compound, system, method, remark, result
amorphous InGaZnO4 of low density (5.53 g/cm³), "Zn atom (bonded to 4 O; 2.46 Å from the defect) at interstitial H (charge -1; as a hydroxyl; nearest metals Zn at 2.4 Å, Zn at 2.5 Å, Zn at 2.7 Å, In at 3.2 Å and Ga at 3.3 Å)", DFT-r2SCAN, "such values missed their lab check; a learned potential made the glass; it may ionize in a larger cell; metals trap two of the electrons, and in HSE06 such forms are almost never as stable as charge +1; includes a lasting rearrangement of the glass", ⁶⁷Zn quadrupolar coupling constant C_Q 38.1 MHz; EFG asymmetry parameter η 0.78
a-In–Ga–Zn–O with cation ratio In:Ga:Zn = 1:2:1, "Zn atom (bonded to 4 O; 3.59 Å from the defect) at an O vacancy (charge 0; the missing O was bonded to 3 Ga; nearest metals Ga at 1.6 Å, Ga at 1.6 Å, Ga at 2.4 Å, Ga at 3.2 Å and Zn at 3.4 Å)", DFT-r2SCAN, such values missed their lab check; a learned potential made the glass, ⁶⁷Zn quadrupolar coupling constant C_Q 11.9 MHz; EFG asymmetry parameter η 0.59
a-In–Ga–Zn–O with cation ratio In:Ga:Zn = 1:3:6, "Zn atom (bonded to 5 O at 1.94 to 2.20 Å), quenched structure 2, no defects", DFT-r2SCAN, "such values missed their lab check; a learned potential made the glass; the sign means little, as η is near 1", ⁶⁷Zn quadrupolar coupling constant C_Q -8.7 MHz; EFG asymmetry parameter η 0.90
a-In–Ga–Zn–O with cation ratio In:Ga:Zn = 2:1:3, "Zn atom (bonded to 4 O; 2.51 Å from the defect) at interstitial H (charge -1; as a hydroxyl; nearest metals Zn at 2.5 Å, Zn at 2.6 Å, In at 2.7 Å, In at 2.9 Å and Zn at 2.9 Å)", LAK on r2SCAN geometries, "such values missed their lab check; a learned potential made the glass; it may ionize in a larger cell; metals trap two of the electrons, and in HSE06 such forms are almost never as stable as charge +1", ⁶⁷Zn quadrupolar coupling constant C_Q 38.7 MHz
a-In–Ga–Zn–O with cation ratio In:Ga:Zn = 2:1:2, "Zn atom (bonded to 4 O; 3.91 Å from the defect) at an O vacancy (charge 0; the missing O was bonded to 2 In and 2 Zn; nearest metals Zn at 1.8 Å, In at 1.9 Å, Zn at 2.2 Å, In at 2.5 Å and In at 2.9 Å)", DFT-r2SCAN, such values missed their lab check; a learned potential made the glass; it may ionize in a larger cell, ⁶⁷Zn quadrupolar coupling constant C_Q -25.0 MHz; EFG asymmetry parameter η 0.70
amorphous oxide of In and Zn in the atomic ratio 1:1, "Zn atom (bonded to 4 O; 3.95 Å from the defect) at an O vacancy holding one H (charge +1; as H on metal; the missing O was bonded to 3 In and 1 Zn; nearest metals In at 2.0 Å, In at 2.3 Å, In at 2.5 Å, Zn at 2.6 Å and Zn at 2.6 Å)", DFT-r2SCAN, such values missed their lab check; a learned potential made the glass, ⁶⁷Zn quadrupolar coupling constant C_Q 33.0 MHz; EFG asymmetry parameter η 0.20
amorphous oxide of In and Zn in the atomic ratio 1:3, "Zn atom (bonded to 4 O; 2.58 Å from the defect) at interstitial H (charge -1; as H on metal; nearest metals Zn at 1.7 Å, Zn at 1.8 Å, Zn at 2.5 Å, Zn at 2.6 Å and Zn at 3.0 Å)", DFT-r2SCAN, "such values missed their lab check; a learned potential made the glass; usually not the lowest form at this charge; includes a lasting rearrangement of the glass; the sign means little, as η is near 1", ⁶⁷Zn quadrupolar coupling constant C_Q 20.2 MHz; EFG asymmetry parameter η 0.91
a-In–Ga–Zn–O with cation ratio In:Ga:Zn = 2:1:1, "Zn atom (bonded to 3 O; 2.84 Å from the defect) at interstitial H (charge +1; as a hydroxyl; nearest metals In at 2.6 Å, In at 2.7 Å, In at 2.7 Å, Zn at 2.8 Å and Ga at 3.2 Å)", LAK on r2SCAN geometries, such values missed their lab check; a learned potential made the glass, ⁶⁷Zn quadrupolar coupling constant C_Q 60.9 MHz
amorphous In-Ga-Zn oxide (In:Ga:Zn = 1:1:4), "Zn atom (bonded to 4 O; 3.22 Å from the defect) at interstitial H (charge -1; as H on metal; nearest metals Zn at 1.7 Å, In at 1.8 Å, Zn at 2.6 Å, Ga at 3.2 Å and Zn at 3.2 Å)", DFT-r2SCAN, such values missed their lab check; a learned potential made the glass; usually not the lowest form at this charge, ⁶⁷Zn quadrupolar coupling constant C_Q 15.8 MHz; EFG asymmetry parameter η 0.36
amorphous oxide of Ga and Zn in the atomic ratio 1:5, "Zn atom (with a share of the trapped electrons; neighbours O at 1.97, 1.97 and 2.17 Å; nearest metal Zn at 2.53 Å; 2.25 Å from the defect) at an O vacancy (charge 0; the missing O was bonded to 4 Zn; nearest metals Zn at 1.5 Å, Zn at 1.6 Å, Zn at 2.3 Å, Zn at 2.4 Å and Zn at 3.6 Å)", DFT-r2SCAN, such values missed their lab check; a learned potential made the glass, ⁶⁷Zn quadrupolar coupling constant C_Q 17.0 MHz; EFG asymmetry parameter η 0.72
amorphous In-Zn oxide (In:Zn = 1:2), "Zn atom (bonded to 4 O at 1.91 to 2.28 Å), defect-free, quenched sample 1", HSE06 on r2SCAN geometries, such values missed their lab check; a learned potential made the glass, ⁶⁷Zn quadrupolar coupling constant C_Q 52.3 MHz
amorphous oxide of In and Zn in the atomic ratio 1:5, "Zn atom (with a share of the trapped electrons; neighbours O at 1.90 and 2.08 Å; nearest metal Zn at 2.73 Å; 2.59 Å from the defect) at an O vacancy holding one H (charge -1; as H on metal; the missing O was bonded to 4 Zn; nearest metals Zn at 1.8 Å, Zn at 1.9 Å, Zn at 2.4 Å, Zn at 2.6 Å and Zn at 3.2 Å)", LAK on r2SCAN geometries, "such values missed their lab check; a learned potential made the glass; it may ionize in a larger cell; metals trap two of the electrons, and in HSE06 such forms are almost never as stable as charge +1; the sign means little, as η is near 1", ⁶⁷Zn quadrupolar coupling constant C_Q 37.2 MHz; EFG asymmetry parameter η 0.87